Relaxed structures from a DFT study of the aqueous equilibrium [WOCl(OH)2(H2O)2] ⇌ [WOCl(OH)3(H2O)]⁻ + H⁺

They can include metastable forms and fragments. Learned potentials proposed many of the starting structures.

A dissolved species (1 Cl, 3 H, 4 O and 1 W atoms, charge -1, doublet), relaxed in B3LYP-D4 in a continuum of water:
9
pbc="F F F"
W 0.424 0.008 -0.035
Cl 1.311 -1.909 1.188
O -1 1.288 -0.507
O 0.377 0.923 1.712
O -0.719 -1.3 -0.98
O 1.791 0.487 -0.98
H -1.545 1.006 -1.259
H -0.17 1.725 1.706
H -0.469 -2.228 -0.847

A dissolved species (1 Cl, 5 H, 5 O and 1 W atoms, charge -1, doublet), relaxed in B3LYP-D4 in a continuum of water:
12
pbc="F F F"
W -0.181 -0.808 0.081
Cl -0.717 -0.278 2.427
O 1.752 -0.899 0.568
O 0.445 -0.577 -1.778
O -0.695 -2.46 0.119
O 0.525 1.58 0.185
O -1.816 0.188 -0.494
H 2.344 -0.918 -0.201
H -0.248 -0.272 -2.386
H -0.206 2.193 0.367
H 1.179 1.752 0.88
H -2.382 0.498 0.231

A dissolved species (1 Cl, 3 H, 4 O and 1 W atoms, charge -1, doublet), relaxed in B3LYP-D4 in a continuum of water:
9
pbc="F F F"
W 0.051 -0.156 -0.317
Cl 0.959 2.052 -0.833
O -1.719 0.624 -0.723
O 1.283 -0.158 1.229
O 0.647 -1.114 -1.627
O -1.012 -1.395 0.786
H -1.695 1.473 -1.19
H 1.982 0.515 1.196
H -0.498 -1.84 1.479

A dissolved species (1 Cl, 5 H, 5 O and 1 W atoms, charge -1, doublet), relaxed in B3LYP-D4 in a continuum of water:
12
pbc="F F F"
W -0.314 -0.76 -0.112
Cl -0.726 -0.291 2.272
O 1.64 -0.929 0.268
O 0.21 -0.471 -1.993
O -0.875 -2.397 -0.111
O 0.467 1.605 0.042
O -1.941 0.299 -0.581
H 1.881 -0.906 1.207
H 1.14 -0.682 -2.176
H -0.217 2.221 0.351
H 1.208 1.72 0.657
H -2.474 0.591 0.175

A dissolved species (1 Cl, 5 H, 5 O and 1 W atoms, charge -1, doublet), relaxed in B3LYP-D4 in a continuum of water:
12
pbc="F F F"
W -0.354 0.744 -0.115
Cl 1.627 0.797 -1.58
O -1.344 -0.261 -1.529
O 0.84 0.839 1.484
O -0.851 2.384 -0.353
O 0.476 -1.599 0.139
O -1.727 0.039 1.117
H -1.494 0.134 2.054
H -0.876 -0.352 -2.373
H 1.777 0.993 1.289
H 0.581 -2.073 -0.701
H 1.345 -1.646 0.567

A dissolved species with 12 outer waters (1 Cl, 27 H, 16 O and 1 W atoms, charge -1, doublet), relaxed in B3LYP-D4 in a continuum of water:
45
pbc="F F F"
W 1.951 0.503 -0.22
Cl 3.245 -1.302 0.841
O 0.379 1.633 -0.722
O 1.705 1.18 1.597
O 0.995 -0.909 -1.228
O 3.233 1.271 -1.076
H 0.022 1.406 -1.608
H 1.076 1.927 1.748
H 1.391 -1.812 -1.285
O 2.081 -3.441 -1.414
H 1.438 -4.125 -1.168
H 2.689 -3.394 -0.657
O -2.838 -0.716 -2.792
H -2.506 -0.97 -1.895
H -3.545 -0.074 -2.623
O -0.082 3.228 2.254
H 0.068 3.763 1.441
H -0.863 2.688 2.035
O 0.517 4.299 -0.237
H 0.468 3.35 -0.519
H -0.206 4.741 -0.707
O -1.629 -1.274 -0.375
H -1.807 -0.416 0.073
H -0.692 -1.184 -0.674
O 0.738 0.372 -5.761
H 0.343 0.356 -4.854
H 0.779 -0.559 -6.025
O -1.806 1.267 0.822
H -2.533 1.804 0.472
H -1.015 1.474 0.255
O -1.529 -2.524 2.123
H -1.651 -1.684 2.627
H -1.566 -2.223 1.187
O 1.103 -2.859 2.831
H 0.169 -2.795 2.506
H 1.655 -2.568 2.085
O 1.086 -0.231 3.875
H 1.141 -1.181 3.625
H 1.398 0.246 3.069
O -0.323 0.404 -3.228
H 0.176 -0.226 -2.655
H -1.254 0.083 -3.18
O -1.636 -0.012 3.346
H -0.676 -0.018 3.58
H -1.688 0.499 2.512

A dissolved species with 12 outer waters (1 Cl, 27 H, 16 O and 1 W atoms, charge -1, doublet), relaxed in B3LYP-D4 in a continuum of water:
45
pbc="F F F"
W 0.136 -0.77 1.752
Cl 1.095 -2.152 3.522
O -1.256 0.24 0.732
O 0.01 0.639 3.094
O -0.98 -2.335 1.303
O 1.543 -0.611 0.75
H -1.676 -0.306 0.037
H -0.703 1.327 3.069
H -0.551 -3.214 1.432
O 1.866 -3.155 -0.702
H 1.949 -2.352 -0.154
H 1.265 -2.86 -1.426
O 1.471 2.819 1.699
H 0.988 2.705 0.849
H 1.16 2.064 2.237
O -0.079 2.306 -0.579
H -0.601 1.603 -0.11
H -0.725 2.959 -0.885
O 0.19 -1.968 -2.607
H 0.574 -1.076 -2.43
H -0.679 -1.964 -2.14
O 0.478 -4.698 1.13
H 1.011 -4.214 0.451
H 1.05 -4.729 1.912
O -2.077 -1.864 -1.065
H -1.76 -2.235 -0.197
H -2.958 -2.236 -1.219
O 1.456 0.392 -1.857
H 0.885 1.16 -1.627
H 1.655 0.007 -0.977
O -3.373 1.912 1.2
H -2.62 1.301 1.007
H -3.393 2.527 0.451
O -1.846 2.653 3.383
H -2.455 2.548 2.618
H -1.313 3.458 3.19
O 0.048 -2.532 -5.293
H 0.074 -2.299 -4.333
H -0.4 -1.784 -5.715
O 3.775 1.064 -3.203
H 3.726 0.588 -4.045
H 2.942 0.823 -2.731
O -0.078 4.755 2.874
H -0.365 5.373 2.186
H 0.542 4.132 2.417

A dissolved species with 12 outer waters (1 Cl, 29 H, 17 O and 1 W atoms, charge -1, doublet), relaxed in B3LYP-D4 in a continuum of water:
48
pbc="F F F"
W 0.367 -0.774 0.334
Cl 0.134 -0.508 2.787
O 2.381 -0.568 0.514
O 0.578 -0.39 -1.606
O 0.232 -2.493 0.349
O 0.655 1.598 0.493
O -1.517 -0.208 0.055
H 2.713 -0.285 1.38
H 1.505 -0.273 -1.898
H -0.166 2.132 0.353
H 1.084 1.932 1.321
H -2.066 -0.028 0.854
O 2.03 2.755 -1.669
H 1.608 2.406 -0.85
H 2.433 3.598 -1.413
O -3.867 2.68 0.991
H -3.046 2.848 0.468
H -3.99 3.475 1.531
O 3.404 0.301 -1.868
H 3.206 0.021 -0.943
H 3.086 1.229 -1.895
O -2.979 -1.892 -1.384
H -2.463 -1.213 -0.859
H -3.815 -1.463 -1.618
O -0.564 1.889 -2.639
H -0.264 1.014 -2.287
H 0.26 2.411 -2.61
O 3.575 -2.952 -0.008
H 3.167 -2.064 0.167
H 4.531 -2.801 0.033
O 1.898 2.225 2.825
H 1.496 1.454 3.267
H 1.565 2.993 3.314
O -3.152 0.349 2.228
H -2.481 0.517 2.908
H -3.429 1.241 1.901
O -0.883 -2.069 -3.262
H -1.702 -2.091 -2.723
H -0.296 -1.484 -2.73
O -3.068 -4.064 0.328
H -3.095 -3.298 -0.294
H -3.957 -4.444 0.289
O 2.607 -4.496 2.075
H 3.369 -4.92 2.497
H 2.994 -3.962 1.34
O -1.502 3.044 -0.357
H -1.278 3.983 -0.442
H -1.296 2.646 -1.246

A dissolved species with 12 outer waters (1 Cl, 29 H, 17 O and 1 W atoms, charge -1, doublet), relaxed in B3LYP-D4 in a continuum of water:
48
pbc="F F F"
W -0.097 -1.45 0.021
Cl -0.826 -1.522 2.413
O 1.718 -2.09 0.618
O 0.659 -0.903 -1.717
O -0.837 -2.969 -0.372
O 0.946 0.52 0.796
O -1.555 -0.173 -0.418
H 1.808 -2.255 1.569
H 1.617 -1.065 -1.896
H 0.398 1.35 0.904
H 1.401 0.391 1.667
H -2.315 -0.033 0.19
O -0.472 2.765 1.103
H -0.916 2.732 0.222
H -1.124 2.424 1.751
O -3.869 0.622 0.973
H -3.392 0.991 1.745
H -4.012 1.388 0.372
O -2.077 -4.951 1.147
H -1.641 -4.258 0.604
H -2.063 -4.593 2.047
O 3.364 -0.893 -2.332
H 3.41 -0.062 -1.81
H 3.717 -1.596 -1.739
O 2.044 0.012 3.233
H 1.302 -0.527 3.558
H 2.067 0.781 3.824
O -0.911 -1.505 -3.881
H -0.334 -1.283 -3.11
H -0.652 -0.871 -4.566
O 2.965 1.465 -0.878
H 2.297 1.139 -0.229
H 3.591 1.998 -0.367
O -1.476 2.274 -1.423
H -1.505 1.323 -1.116
H -0.683 2.291 -2.005
O -2.069 1.416 2.956
H -1.629 0.541 2.955
H -2.203 1.641 3.89
O -4.122 2.733 -0.872
H -3.186 2.713 -1.18
H -4.23 3.6 -0.453
O 0.858 1.661 -2.798
H 0.682 0.743 -2.486
H 1.636 1.908 -2.262
O 3.935 -2.952 -0.587
H 3.116 -2.661 -0.098
H 4.665 -2.811 0.035
